Computed values

Within r²SCAN+rVV10//rev-vdW-DF2, the reaction Ni(EtCp)* + O* → Ni* + cyclo[C(CH2CH3)(O)CHCHCHCH]* on Ni(111) (remark: this method puts whole depositions too far uphill) is found to have a ΔE of reaction with adsorbates at infinite separation of 1.29 eV. Within r²SCAN+rVV10, the reaction O-H* + RuCpEt(CO)2 → O-RuEt(CO)2* + CpH (RuCpEt(CO)2 = dicarbonyl(cyclopentadienyl)(ethyl)ruthenium) at a full inhibitor layer of (dimethylamino)trimethylsilane (bound by SiMe3(NMe2) + H* → SiC3H9* + C2H7N; 2.8 per nm²) on amorphous SiO2 film surface with an areal OH density of 4.1/nm² (supercell area of 1.45 nm²) (remark: not checked against measurements; one patch of a glass that a learned potential made; the separated products may be too high; the slab has a lower form) is found to have an energy of the separated products relative to the separated reactants of 2.63 eV. Within rev-vdW-DF2, surface decomposition of RuH(PF3)4* to Ru(PF3)4* + H* on the Al termination of RuAl(100) (remark: this method puts whole depositions too far uphill) is found to have a ΔE of reaction with adsorbates at infinite separation of -0.53 eV. the decomposition of surface-bound SiH2CH3 to surface-bound SiHCH3 and hydrogen adatom on W(110) was studied in r²SCAN+rVV10//rev-vdW-DF2 (remark: not checked against measurements), where its ΔE of reaction with adsorbates at infinite separation equals -0.45 eV. Within RPBE//rev-vdW-DF2, the reaction CH2CN* → CH2* + CN* on Co/Si-terminated CoSi(100) (remark: not checked against measurements) is found to have a ΔE of reaction with adsorbates at infinite separation of 0.30 eV. the reaction COOH* → CO2* + H* on Co/Si-terminated CoSi2(110) was studied in rev-vdW-DF2 (remark: not checked against measurements), where its ΔE of reaction with adsorbates at infinite separation equals -0.08 eV. Within r²SCAN+rVV10//rev-vdW-DF2, Ni(CH2CHCH2)(ads) + H(ads) → Ni(ads) + CH3CHCH2(ads) on Si-terminated NiSi2(111) (remark: this method puts whole depositions too far uphill) is found to have a ΔE of reaction with adsorbates at infinite separation of 0.24 eV. Within rev-vdW-DF2 on r²SCAN+rVV10 geometries, the reaction Ge-O + H2O → Ge-OH + H-O of one molecule with one Ge-O bond in amorphous GeO2 (at one 1.75 Å bond picked as typical, with the attacked Ge bonded to 4 O, and the leaving O to 2 Ge at an angle of 122° to the bond) (remark: the same calculation in r2SCAN+rVV10 missed its lab check on reaction energies; a learned potential made the glass; the attacked bond doesn't fully break) is found to have a reaction energy ΔE referenced to the isolated molecule and the bare glass, negative if favorable of 0.24 eV. the formation of cyclo[CH(SiCl)CHCHCHCH]* and Cl* from cyclo[CH(SiCl2)CHCHCHCH]* on the Si termination of PtSi(011) (lattice constants b < a < c) was studied in optB88-vdW//rev-vdW-DF2 (remark: not checked against measurements), where its ΔE of reaction with adsorbates at infinite separation equals -0.17 eV. The reaction N-H* + MoO2Cl2 → N-MoO2Cl* + HCl (first ligand exchange) on TiN(111), with a full layer of NH in the places of the next N (surface supercell of 0.93 nm²) was studied in r²SCAN+rVV10 (remark: not checked against measurements), where its E(separated products, best site found) − E(separated reactants) equals -0.98 eV. Within HSE06-D3(BJ)//r²SCAN+rVV10, the reaction O-H* + HfCp2Cl2 → O-Hf(C5H5)Cl2* + CpH (HfCp2Cl2 = dichlorobis(cyclopentadienyl)hafnium) on native oxide of tungsten, modeled as amorphous WO3 with 4.1 OH per nm² (supercell area of 1.46 nm²) (remark: not checked against measurements; one patch of a glass that a learned potential made) is found to have a ΔE, separated reactants → adsorbed products of -0.96 eV, an energy of the separated products relative to the separated reactants of -0.46 eV and an energy required to desorb the gaseous product of 0.50 eV. Within HSE06-D3(BJ)//r²SCAN+rVV10, the reaction Sc (adatom) + Ga (top layer) → Sc (top layer) + Ga (adatom) (an adatom's exchange into the top layer) on GaN(10-10) clean surface (surface supercell of 1.32 nm²) (remark: not checked against measurements) is found to have an energy change of the reaction of -1.71 eV and a reaction energy to the product, at the best site found of -1.75 eV.